Compound	Space group	System	Theory	Remark	Result
AlN	Fm-3m	-3.6% biaxial strain in the (001) plane	mBEEF	-	strain-induced change in total energy 40.13 meV per atom; half-trace of the in-plane stress tensor (compression negative) -23.26 GPa
In4Al2PSb5	P3m1	-1.5% (0001) biaxial strain	HSE06	-	strain-induced change in total energy 4.867 meV per atom; half-trace of the in-plane stress tensor (compression negative) -1.688 GPa
CdInAlSe3Te	P1	+1.2% strain applied along the [100] axis	PBEsol	-	strain-induced change in total energy 0.342 meV per atom; applied uniaxial stress (σ > 0 for tension) 0.329 GPa
beta-beryllium oxide	-	-1% (110) biaxial strain	PET-OMat-S (machine-learned potential)	-	strain-induced change in total energy 2.103 meV per atom; half-trace of the in-plane stress tensor (compression negative) -4.679 GPa
HgTe	F-43m	+1.2% biaxial strain in the (001) plane	rVV10	-	strain-induced change in total energy 0.816 meV per atom; half-trace of the in-plane stress tensor (compression negative) 0.305 GPa
ordered ZnS0.25Se0.75	I-42m	+1% strain applied along the [001] axis	PET-MAD-S 1.6+D3(BJ) (machine-learned potential)	-	strain-induced change in total energy 0.362 meV per atom; applied uniaxial stress (σ > 0 for tension) 0.546 GPa
10H-ZnS	P63mc	-2.4% biaxial strain in the (0001) plane, other dimensions held	Stillinger-Weber (force field)	-	strain-induced change in total energy 16.66 meV per atom; half-trace of the in-plane stress tensor (compression negative) -6.819 GPa
AgTlSe	Pnma	-2.4% biaxial strain in the (010) plane	PBEsol	-	strain-induced change in total energy 4.512 meV per atom; half-trace of the in-plane stress tensor (compression negative) -1.313 GPa
atokite (Pd3Sn)	-	+0.75% (111) biaxial strain	PBEsol	-	strain-induced change in total energy 1.630 meV per atom; half-trace of the in-plane stress tensor (compression negative) 2.198 GPa
In5AlP4As2	P3m1	+2.4% (0001) biaxial strain	PBEsol	-	strain-induced change in total energy 12.15 meV per atom; half-trace of the in-plane stress tensor (compression negative) 3.086 GPa
Ta2O5 (tantalum pentoxide)	Pmmn	+3% strain applied along the [010] axis	PET-OMAD-S (machine-learned potential)	doubtful	strain-induced change in total energy 9.226 meV per atom; applied uniaxial stress (σ > 0 for tension) 7.095 GPa
CsLiCu2Br4	I222	-1% strain applied along the [100] axis	r2SCAN	-	strain-induced change in total energy 0.150 meV per atom; applied uniaxial stress (σ > 0 for tension) -0.146 GPa
B20 nickel monosilicide	-	(001) plane strained biaxially by -3%, remaining dimensions unchanged	MACE-MPA-0 (machine-learned potential)	-	strain-induced change in total energy 30.00 meV per atom; half-trace of the in-plane stress tensor (compression negative) -15.75 GPa
ZnAlSbTe	R3m	+2% uniaxial strain along [1-100]	PBEsol	-	strain-induced change in total energy 2.492 meV per atom; applied uniaxial stress (σ > 0 for tension) 1.405 GPa
Cs2H2FCl3	Fmm2	-1.2% uniaxial strain along [100]	PET-OMat-S (machine-learned potential)	-	strain-induced change in total energy 0.161 meV per atom; applied uniaxial stress (σ > 0 for tension) -0.151 GPa
Sb2Se2Te	R-3m	under uniaxial strain of -3% in the [11-20] direction, other dimensions fixed	r²SCAN+D3(BJ)	-	strain-induced change in total energy 7.329 meV per atom; applied uniaxial stress (σ > 0 for tension) -2.801 GPa
ilmenite-type calcium stannate	-	+2% (0001) biaxial strain	PET-OMAD-S (machine-learned potential)	-	strain-induced change in total energy 9.142 meV per atom; half-trace of the in-plane stress tensor (compression negative) 5.576 GPa
InAl5N4As2	R3	+2.4% (0001) biaxial strain	vdW-DF3-opt2	-	strain-induced change in total energy 13.46 meV per atom; half-trace of the in-plane stress tensor (compression negative) 5.473 GPa
In3Ga2P3As2	Imm2	(001) plane strained biaxially by +2%, remaining dimensions unchanged	r²SCAN+D4	-	strain-induced change in total energy 9.191 meV per atom; half-trace of the in-plane stress tensor (compression negative) 2.906 GPa
Pb3Sn2S2Se3	R3m	-0.5% biaxial strain in the (11-20) plane	r²SCAN+rVV10	-	strain-induced change in total energy 0.429 meV per atom; half-trace of the in-plane stress tensor (compression negative) -0.519 GPa
KNbO3	Amm2	+1.6% biaxial strain in the (010) plane	r²SCAN+D3(BJ)-ATM	-	strain-induced change in total energy 6.820 meV per atom; half-trace of the in-plane stress tensor (compression negative) 5.139 GPa
W3MoS4Te4	P3m1	-2% (0001) biaxial strain	rVV10	-	strain-induced change in total energy 11.26 meV per atom; half-trace of the in-plane stress tensor (compression negative) -4.171 GPa
GaBr2I	P63/mmc	-1.5% (11-20) biaxial strain	WC	-	strain-induced change in total energy 0.581 meV per atom; half-trace of the in-plane stress tensor (compression negative) -0.158 GPa
bcc niobium	-	+2% (001) biaxial strain	SevenNet-0 (machine-learned potential)	-	strain-induced change in total energy 5.733 meV per atom; half-trace of the in-plane stress tensor (compression negative) 2.418 GPa